Computed values

SG4 gives Sn6Ge2Te5Se3 in Immm a cell volume per atom of 27.5 Å^3/atom.

PBEsol predicts that the (001) surface of Pd2Ni2Zn3 in R-3m (12.0 Å film) has a WF of 4.70 eV.